Task: estimate the PET-OMat-S (machine-learned potential) result for a two-dimensional structure of FeSe (biaxial in-plane strain ε = -0.8%).
Answer: strain energy per atom 1.008 meV atom⁻¹ and average in-plane stress σ$_{2D}$ (+ tensile, − compressive) -0.631 N/m

Task: estimate the GFN1-xTB (tight binding) result for As$_{3}$Ga$_{5}$InP$_{3}$ (Pm, no. 6) (+1% [001] uniaxial strain).
Answer: strain energy per atom 0.634 meV atom⁻¹ and uniaxial normal stress (compression negative) 0.872 GPa

Q: What does PBE+D3(BJ) give for 2H-AlN (+2.4% [0001] uniaxial strain)?
A: The strain energy per atom is 6.122 meV atom⁻¹ and the uniaxial normal stress (compression negative) is 7.904 GPa.

Task: estimate the DFT-LDA result for a sheet of BiSbSe3 (+2% uniaxial strain along a shortest lattice vector).
Answer: strain energy per atom 2.377 meV atom⁻¹ and uniaxial stress (tension positive) 1.300 N/m

Task: estimate the PET-OMat-S (machine-learned potential) result for CoFe$_{3}$Ni (Fmm2, no. 42) (-3.6% biaxial (100) strain at constant perpendicular cell length).
Answer: strain energy per atom 31.04 meV atom⁻¹ and average in-plane stress (σ$_{xx}$ + σ$_{yy}$)/2 (tensile > 0) -10.24 GPa

Task: estimate the GGA-PBEsol result for ordered Si$_{0.5}$Ge$_{0.5}$ (P6$_{3}$mc, no. 186) (biaxial ε$_{∥}$ = -1.5%, (11-20) plane).
Answer: strain energy per atom 5.616 meV atom⁻¹ and average in-plane stress (σ$_{xx}$ + σ$_{yy}$)/2 (tensile > 0) -2.695 GPa

Q: What does GGA-PBEsol give for α-quartz GeO$_{2}$ (P3$_{2}$21, no. 154) (biaxial ε$_{∥}$ = +3%, (0001) plane)?
A: The strain energy per atom is 4.091 meV atom⁻¹ and the average in-plane stress (σ$_{xx}$ + σ$_{yy}$)/2 (tensile > 0) is 1.842 GPa.

Task: estimate the GGA-PBEsol result for ordered Ge$_{0.5}$Si$_{2.5}$N$_{4}$ (Pm, no. 6) (biaxial ε$_{∥}$ = +0.8%, (001) plane).
Answer: strain energy per atom 1.900 meV atom⁻¹ and average in-plane stress (σ$_{xx}$ + σ$_{yy}$)/2 (tensile > 0) 3.504 GPa